First-principles data

Within r2SCAN, Ca2Mg(PO4)2·2H2O (P-1, No. 2) is found to have a maximum polar-mode LO frequency ω_LO of 3288 cm⁻¹.

Within r2SCAN, neodymium disilicate (P2_1/c, No. 14) is found to have a maximum polar-mode LO frequency ω_LO of 1050 cm⁻¹.

Within r2SCAN, ZnRhF5 (C2/c, No. 15) is found to have a maximum polar-mode LO frequency ω_LO of 676 cm⁻¹.

Sr2Mn2O4Se (Pnma, No. 62) was studied in r²SCAN and HSE06, where its maximum polar-mode LO frequency ω_LO equals 672 cm⁻¹.

Within r²SCAN and r²SCAN+rVV10, Mg2CdSeS2 (Cmc21) is found to have a maximum polar-mode LO frequency ω_LO of 402 cm⁻¹.

CuMo2SbO8 (C2/c, No. 15) was studied in r2SCAN, where its maximum polar-mode LO frequency ω_LO equals 880 cm⁻¹.

Mg3N2 (R-3c) was studied in r2SCAN, where its maximum polar-mode LO frequency ω_LO equals 684 cm⁻¹.

Ca3SiO (Imma, No. 74) was studied in r2SCAN, where its maximum polar-mode LO frequency ω_LO equals 396 cm⁻¹.

Within PBEsol+U, Sr5Ti5O13 (P-1, No. 2) is found to have a maximum polar-mode LO frequency ω_LO of 745 cm⁻¹.

Within r²SCAN and r²SCAN+rVV10, Cs2Pd3Se4 (Fmmm) is found to have a maximum polar-mode LO frequency ω_LO of 249 cm⁻¹.

Cr5(PO4)4 (P-1, No. 2) was studied in r²SCAN+U and HSE06, where its maximum polar-mode LO frequency ω_LO equals 1251 cm⁻¹.

ZnAuF5 (P-1, No. 2) was studied in r2SCAN, where its maximum polar-mode LO frequency ω_LO equals 644 cm⁻¹.

CaZn2F6 (C2/m, No. 12) was studied in r2SCAN, where its maximum polar-mode LO frequency ω_LO equals 523 cm⁻¹.

Within r²SCAN and r²SCAN+rVV10, AgAl5Se8 (P-42m) is found to have a maximum polar-mode LO frequency ω_LO of 430 cm⁻¹.

antifluorite rubidium sulfide was studied in r²SCAN and r²SCAN+rVV10, where its maximum polar-mode LO frequency ω_LO equals 212 cm⁻¹.

CaZnTi2O6 (C2/c, No. 15) was studied in r2SCAN, where its maximum polar-mode LO frequency ω_LO equals 891 cm⁻¹.

AgCd2InS4 (Cm, No. 8) was studied in r²SCAN and r²SCAN+rVV10, where its maximum polar-mode LO frequency ω_LO equals 343 cm⁻¹.

Within r²SCAN and r²SCAN+rVV10, Ba4SrTe5 (I4/mmm, No. 139) is found to have a maximum polar-mode LO frequency ω_LO of 151 cm⁻¹.

Within r²SCAN+U and HSE06, Cs2Ni(NO3)4 (P-1, No. 2) is found to have a maximum polar-mode LO frequency ω_LO of 1565 cm⁻¹.

Within r²SCAN+U+rVV10 and PBEsol+U, alpha-cobalt(II) iodide is found to have a maximum polar-mode LO frequency ω_LO of 176 cm⁻¹.

Within r²SCAN+U and HSE06, MnO(SeO4) (C2/c, No. 15) is found to have a maximum polar-mode LO frequency ω_LO of 907 cm⁻¹.

SrZnSnSe4 (Ama2, No. 40) was studied in r²SCAN and r²SCAN+rVV10, where its maximum polar-mode LO frequency ω_LO equals 274 cm⁻¹.

Within r2SCAN, HfPN3 (C2/c, No. 15) is found to have a maximum polar-mode LO frequency ω_LO of 1162 cm⁻¹.

Sr2Sc2O5 (C2/m, No. 12) was studied in r2SCAN, where its maximum polar-mode LO frequency ω_LO equals 719 cm⁻¹.

magnesium chromite (Cmcm, No. 63) was studied in r²SCAN+U and HSE06, where its maximum polar-mode LO frequency ω_LO equals 754 cm⁻¹.

Within r²SCAN and HSE06, copper(II) metaarsenite (P4_2/mbc, No. 135) is found to have a maximum polar-mode LO frequency ω_LO of 777 cm⁻¹.

Within r2SCAN, Mg2HgS3 (Fdd2, No. 43) is found to have a maximum polar-mode LO frequency ω_LO of 402 cm⁻¹.

Within r²SCAN and r²SCAN+rVV10, Ba3Sn2O7 (Cmmm, No. 65) is found to have a maximum polar-mode LO frequency ω_LO of 768 cm⁻¹.

BaAg2SiF8 (P2/m, No. 10) was studied in r2SCAN, where its maximum polar-mode LO frequency ω_LO equals 783 cm⁻¹.

Zn2HfO4 (C2/m, No. 12) was studied in r2SCAN, where its maximum polar-mode LO frequency ω_LO equals 712 cm⁻¹.

Ga3AsTe2Se (Cm) was studied in r²SCAN and r²SCAN+rVV10, where its maximum polar-mode LO frequency ω_LO equals 290 cm⁻¹.

AgRu(SO4)2 (C2/m) was studied in r²SCAN and HSE06, where its maximum polar-mode LO frequency ω_LO equals 1282 cm⁻¹.